homogeneous gas reaction in which Sn(CH<sub>3</sub>)<sub>4</sub> and SiCl(CH<sub>3</sub>)<sub>3</sub> swap ligands to yield Sn(CH<sub>3</sub>)<sub>3</sub>Cl and Si(CH<sub>3</sub>)<sub>4</sub>
functional: PBE0-D3(BJ)//ωB97X-D3(BJ)
remark: not checked against measurements
298 K activation enthalpy for the singlet channel measured from the separated-reactant asymptote: 192.9 kJ mol⁻¹

the gas-phase protolysis Rh(EtCp)(chd) + CH3OH → Rh(CH3O)(chd) + EtCpH, EtCpH: 1-ethylcyclopentadiene, chd: 1,3-cyclohexadiene
functional: PBE0-D3(BJ)//ωB97X-D3(BJ)
remark: the same calculation in ωB97M-V missed its lab check on activation energies; the saddle lies below the separated products
298 K activation enthalpy for the singlet channel measured from the separated-reactant asymptote: 124.3 kJ mol⁻¹

the gas-phase silylation Sc(Me-amd)Cp2 + SiH4 → Sc(Me-amd)(SiH3)Cp + CpH, Me-amd: N,N'-dimethylacetamidinate
functional: PBE0-D3(BJ)//ωB97X-D3(BJ)
remark: not checked against measurements; the saddle lies below the separated products
298 K activation enthalpy for the singlet channel measured from the separated-reactant asymptote: 157.4 kJ mol⁻¹

gas-phase oxidative-addition pathway from RhCl(CO) + PH<sub>3</sub> to RhH(PH<sub>2</sub>)Cl(CO)
functional: CCSD(T)//ωB97X-D3(BJ)
remark: the same calculation in ωB97M-V missed its lab check on activation energies; its basis overbinds saddles with such heavy atoms, so the barrier is probably too low
enthalpy of activation at 298 K (triplet pathway, from separated reactants): -16.4 kJ mol⁻¹

gas-phase reaction Si(OCH<sub>3</sub>)<sub>4</sub> + CH<sub>3</sub>SH → Si(OCH<sub>3</sub>)<sub>3</sub>(SCH<sub>3</sub>) + CH<sub>3</sub>OH
functional: r2SCAN-D4//ωB97X-D3(BJ)
remark: the same calculation in ωB97M-V missed its lab check on activation energies
298 K activation enthalpy for the singlet channel measured from the separated-reactant asymptote: 114.4 kJ mol⁻¹

gas-phase reaction SiH<sub>2</sub>I<sub>2</sub> + H<sub>2</sub>O<sub>2</sub> → SiH<sub>2</sub>IOOH + HI
functional: PW6B95-D3(BJ)//ωB97X-D3(BJ)
remark: the same calculation in ωB97M-V missed its lab check on activation energies; part of the path wasn't followed, so the barrier may be higher
298 K activation enthalpy for the singlet channel measured from the separated-reactant asymptote: 53.5 kJ mol⁻¹

gas-phase reaction MoO<sub>2</sub>(CH<sub>3</sub>O)Br + CH<sub>3</sub>OH → MoO<sub>2</sub>(CH<sub>3</sub>O)<sub>2</sub> + HBr
functional: PBE0-D3(BJ)//ωB97X-D3(BJ)
remark: the same calculation in ωB97M-V missed its lab check on activation energies; the saddle lies below the separated products
298 K activation enthalpy for the singlet channel measured from the separated-reactant asymptote: 21.3 kJ mol⁻¹

gas-phase reaction Mo(CH<sub>2</sub>CHCH<sub>2</sub>)<sub>4</sub> + N<sub>2</sub>H<sub>4</sub> → Mo(CH<sub>2</sub>CHCH<sub>2</sub>)<sub>3</sub>(NH<sub>2</sub>NH) + CH<sub>3</sub>CHCH<sub>2</sub>
functional: PW6B95-D3(BJ)//ωB97X-D3(BJ)
remark: the same calculation in ωB97M-V missed its lab check on activation energies
298 K activation enthalpy for the singlet channel measured from the separated-reactant asymptote: 92.0 kJ mol⁻¹

the gas-phase oxidative addition Rh(CH2CHCH2)(CO)2 + CH4 → RhH(CH2CHCH2)(CH3)(CO)2
functional: r2SCAN-D4//ωB97X-D3(BJ)
remark: the same calculation in ωB97M-V missed its lab check on activation energies
298 K activation enthalpy for the singlet channel measured from the separated-reactant asymptote: 148.4 kJ mol⁻¹

the gas-phase oxygen transfer Rh(CH2CHCH2)(CO)2 + N2O → RhO(CH2CHCH2)(CO)2 + N2
functional: CCSD(T)//ωB97X-D3(BJ)
remark: the same calculation in ωB97M-V missed its lab check on activation energies; part of the path wasn't followed, so the barrier may be higher; a far lower saddle may exist; its basis overbinds saddles with such heavy atoms, so the barrier is probably too low
298 K activation enthalpy for the singlet channel measured from the separated-reactant asymptote: 162.4 kJ mol⁻¹

gas-phase reaction between Nb(CH<sub>3</sub>)<sub>3</sub>Cl<sub>2</sub> and SiF<sub>2</sub> yielding the insertion product Nb(SiF<sub>2</sub>CH<sub>3</sub>)(CH<sub>3</sub>)<sub>2</sub>Cl<sub>2</sub>
functional: PBE0-D3(BJ)//ωB97X-D3(BJ)
remark: the same calculation in ωB97M-V missed its lab check on activation energies
298 K activation enthalpy for the singlet channel measured from the separated-reactant asymptote: -8.9 kJ mol⁻¹

gas-phase oxidative addition of CH<sub>3</sub>OH to the iridium complex Ir(hfac)(CO)<sub>2</sub>, yielding IrH(CH<sub>3</sub>O)(hfac)(CO)<sub>2</sub>, hfac: hexafluoroacetylacetonate
functional: PBE0-D3(BJ)//ωB97X-D3(BJ)
remark: the same calculation in ωB97M-V missed its lab check on activation energies
298 K activation enthalpy for the singlet channel measured from the separated-reactant asymptote: 152.0 kJ mol⁻¹

gas-phase reaction WCl<sub>5</sub>I + HI → WCl<sub>4</sub>I<sub>2</sub> + HCl
functional: CCSD(T)//ωB97X-D3(BJ)
remark: the same calculation in ωB97M-V missed its lab check on activation energies; its basis overbinds saddles with such heavy atoms, so the barrier is probably too low
298 K activation enthalpy for the singlet channel measured from the separated-reactant asymptote: 103.7 kJ mol⁻¹

the gas-phase reaction HfCp2Cl2 + Si(NH2)4 → Hf(NH2)Cp2Cl + SiCl(NH2)3, second reactant: a molecular model of an amino group; surface modeled: silicon nitride
functional: r2SCAN-D4//ωB97X-D3(BJ)
remark: not checked against measurements; part of the path wasn't followed, so the barrier may be higher
298 K activation enthalpy for the singlet channel measured from the separated-reactant asymptote: 87.1 kJ mol⁻¹

homogeneous gas reaction in which WH<sub>3</sub>Cl<sub>3</sub> and SiH<sub>4</sub> swap ligands to yield WH<sub>4</sub>Cl<sub>2</sub> and SiH<sub>3</sub>Cl
functional: PBE0-D3(BJ)//ωB97X-D3(BJ)
remark: not checked against measurements
298 K activation enthalpy for the singlet channel measured from the separated-reactant asymptote: 55.6 kJ mol⁻¹

gas-phase reaction between SiCl(CH<sub>3</sub>)<sub>3</sub> and GeH<sub>2</sub> yielding the insertion product CH<sub>3</sub>Si(CH<sub>3</sub>)<sub>2</sub>GeH<sub>2</sub>Cl
functional: ωB97M-V//ωB97X-D3(BJ)
remark: this method missed its lab check on activation energies
298 K activation enthalpy for the singlet channel measured from the separated-reactant asymptote: 21.6 kJ mol⁻¹